Simulation summary

- electron-impact ion-pair formation of In⁺ and O⁻ from gas-phase InO: B2GP-PLYP-D3(BJ)//ωB97X-D3(BJ) (remark: not checked against measurements) thermodynamic threshold (T = 0 K) 7.64 eV
- gas-phase dissociative ionization e⁻ + SnCl3(OEt) → SnCl2(OEt)⁺ + Cl + 2 e⁻: B2GP-PLYP-D3(BJ)//ωB97X-D3(BJ) (remark: not checked against measurements) thermodynamic threshold (T = 0 K) 11.71 eV
- the gas-phase dissociative ionization e⁻ + Ga(MeCp) → Ga + MeCp⁺ + 2 e⁻: r2SCAN-D4//ωB97X-D3(BJ) (remark: not checked against measurements; a ground state's spin is unsure) thermodynamic threshold (T = 0 K) 11.31 eV
- gas-phase dissociative ionization e⁻ + SiH2(OMe) → SiH(OMe)⁺ + H + 2 e⁻: ωB97M-V//ωB97X-D3(BJ) (remark: not checked against measurements) thermodynamic threshold (T = 0 K) 10.60 eV
- dissociative ionization of gaseous SiClBr$_2$I into SiClBrI + Br⁺ + 2 e⁻ by electron impact: CCSD(T)//ωB97X-D3(BJ) (remark: not checked against measurements) thermodynamic threshold (T = 0 K) 15.40 eV
- gas-phase dissociative ionization e⁻ + SnMe3(dmp) → SnMe2(dmp)⁺ + CH3 + 2 e⁻, dmp: 3-dimethylaminopropyl: PBE0-D3(BJ)//ωB97X-D3(BJ) (remark: not checked against measurements) thermodynamic threshold (T = 0 K) 7.26 eV
- gas-phase DI channel e⁻ + Ge(SiCl$_3$)Cl$_3$ → 2e⁻ + Ge(SiCl$_3$)Cl$_2$⁺ + Cl: ωB97M-V//ωB97X-D3(BJ) (remark: not checked against measurements) thermodynamic threshold (T = 0 K) 11.55 eV
- gas-phase negative ion formation via e⁻ + RuCl2Br2 → RuCl2Br⁻ + Br: CCSD(T)//ωB97X-D3(BJ) (remark: not checked against measurements; some of this molecule's thresholds have a large triples correction) thermodynamic threshold (T = 0 K) -1.87 eV
- the gas-phase dissociative ionization e⁻ + MoCp(OMe) → Mo(OMe) + Cp⁺ + 2 e⁻: ωB97M-V//ωB97X-D3(BJ) (remark: not checked against measurements) thermodynamic threshold (T = 0 K) 12.53 eV
- the gas-phase ion-pair formation e⁻ + Hf(NMe2)(OH)2 → Hf(NMe2)(OH)⁺ + OH⁻ + e⁻: CCSD(T)//ωB97X-D3(BJ) (remark: not checked against measurements) thermodynamic threshold (T = 0 K) 9.84 eV
- gas-phase dissociative ionization e⁻ + Htriaz → (CH3)2CHNNNH + iPr⁺ + 2 e⁻, parent molecule: 1,3-diisopropyltriazene: ωB97M-V//ωB97X-D3(BJ) thermodynamic threshold (T = 0 K) 10.54 eV
- gas-phase ion-pair dissociation e⁻ + ZrF$_4$ → ZrF$_3$⁺ + F⁻ + e⁻: ωB97M-V//ωB97X-D3(BJ) (remark: not checked against measurements) thermodynamic threshold (T = 0 K) 11.26 eV
- gas-phase ion-pair formation e⁻ + GeH2Et2 → GeH2Et⁻ + C2H5⁺ + e⁻: CCSD(T)//ωB97X-D3(BJ) (remark: not checked against measurements) thermodynamic threshold (T = 0 K) 9.86 eV
- gas-phase DEA pathway of MoO$_2$(NH$_2$) with MoO$_2$⁻ as the ionic fragment and NH$_2$ as the neutral fragment: B2GP-PLYP-D3(BJ)//ωB97X-D3(BJ) (remark: not checked against measurements) thermodynamic threshold (T = 0 K) 2.36 eV
- gas-phase dissociative electron attachment e⁻ + HfCp2(OMe)2 → HfCp(OMe)2⁻ + Cp: B2GP-PLYP-D3(BJ)//ωB97X-D3(BJ) (remark: not checked against measurements) thermodynamic threshold (T = 0 K) 3.70 eV
- gas-phase dissociative electron attachment e⁻ + ZnEt(vinyl) → Zn(vinyl) + C2H5⁻: CCSD(T)//ωB97X-D3(BJ) (remark: not checked against measurements) thermodynamic threshold (T = 0 K) 3.25 eV
- gas-phase DEA pathway of RuBr$_2$(CO)$_4$ with RuBr$_2$(CO)$_3$⁻ as the ionic fragment and CO as the neutral fragment: PBE0-D3(BJ)//ωB97X-D3(BJ) (remark: not checked against measurements) thermodynamic threshold (T = 0 K) -1.60 eV
- gas-phase dissociative electron attachment e⁻ + ZrCl2(OMe)2 → ZrCl2(OMe)⁻ + OCH3: PBE0-D3(BJ)//ωB97X-D3(BJ) (remark: not checked against measurements) thermodynamic threshold (T = 0 K) 3.96 eV
- O$_2$CH⁻ + Ag DEA channel of gaseous Ag(O$_2$CH): CCSD(T)//ωB97X-D3(BJ) (remark: not checked against measurements) thermodynamic threshold (T = 0 K) -0.34 eV
- dissociative ionization of gaseous GeH$_3$(CF$_3$) into GeH$_2$(CF$_3$) + H⁺ + 2 e⁻ by electron impact: PBE0-D3(BJ)//ωB97X-D3(BJ) (remark: not checked against measurements) thermodynamic threshold (T = 0 K) 17.13 eV
- the gas-phase dissociative electron attachment e⁻ + WSCl4 → WCl4 + S⁻: B2GP-PLYP-D3(BJ)//ωB97X-D3(BJ) (remark: not checked against measurements) thermodynamic threshold (T = 0 K) 2.45 eV
- the gas-phase ion-pair formation e⁻ + SnF(OH) → Sn(OH)⁺ + F⁻ + e⁻: PBE0-D3(BJ)//ωB97X-D3(BJ) (remark: not checked against measurements) thermodynamic threshold (T = 0 K) 8.71 eV
- gas-phase ion-pair formation e⁻ + Hdmpd → (CH3)2CCHCCH2⁺ + CH3⁻ + e⁻, parent molecule: 2,4-dimethyl-1,3-pentadiene: B2GP-PLYP-D3(BJ)//ωB97X-D3(BJ) (remark: not checked against measurements) thermodynamic threshold (T = 0 K) 10.20 eV
- gas-phase DEA pathway of TiF$_4$(C$_2$H$_4$) with TiF$_4$⁻ as the ionic fragment and C$_2$H$_4$ as the neutral fragment: PBE0-D3(BJ)//ωB97X-D3(BJ) (remark: not checked against measurements) thermodynamic threshold (T = 0 K) -1.43 eV